DFT results

[r2SCAN+rVV10] C19H14F6N2 [P-1], pressurized to 1.5 GPa: calculated band gap = 1.79 eV
[AK13] Ti3Pt2NiSi3 [P3m1], uniaxial strain ε = -1% along [11-20] (remark: doubtful): mean electron mass = 0.56 m_e
[DFT (LDA)] kesterite Cu2ZnGeS4 [I-4], -2% uniaxial strain along [110]: volume = 17.6 Å³/atom
[DFT (r2SCAN)] ZrO2 [C2/m]: energy of formation = -3.71 eV/atom; vs experiment: ZrO2 (monoclinic, P21/c): formation enthalpy -1100.6 kJ/mol (298 K)
[AM05] monoclinic aluminum orthoniobate (remark: doubtful): hole mass (harmonic mean over directions) = 3.024 m_e
[DFT-PBEsol] RhCo6 [C2/m]: density of states within about 0.2 eV of the Fermi level = 1.251 states/eV per atom, spin polarisation near the Fermi level = -50.01 %, largest spin moment on one atom = 1.682 μB
[SevenNet-l3i5 (machine-learned potential)] Sc7Ni2Te2 [Imm2], uniaxial strain ε = -3% along [100]: energy relative to the unstrained cell = 2.631 meV/atom, uniaxial stress, positive in tension = -1.319 GPa
[DFT (LDA)] YCuP2Te6 [P-31c], keeping the YCuP2Se6 lattice: density of states within about 0.4 eV of the Fermi level = 0.355 states/eV per atom
[DFT (r2SCAN)] MnPd2Pt9 [P4/mmm]: transverse speed of sound in a polycrystal = 1.960 km/s, elastic Debye temperature = 266.1 K
[DFT (r2SCAN)] NbMoO5 [P4/n], keeping the VMoO5 lattice: mean distance to the nearest neighbour = 1.786 Å, mean distance from the Nb site to its first shell of neighbours = 1.774 Å
[rev-vdW-DF2] SnSi4C [P3m1], -3% biaxial strain in the (0001) plane, other dimensions held: density of states within about 0.4 eV of the Fermi level = 0.257 states/eV per atom, energy relative to the unstrained cell = 16.86 meV/atom, mean in-plane stress, positive in tension = -4.595 GPa
[DFT (r2SCAN)] Zr2Cd3Ga [Fmmm]: density = 8.012 g/cm³, mean distance to the nearest neighbour = 2.814 Å, lattice constant a = 6.457 Å, lattice constant b = 9.352 Å, lattice constant c = 16.18 Å, mean distance from the Cd site to its 3 nearest neighbours = 2.711 Å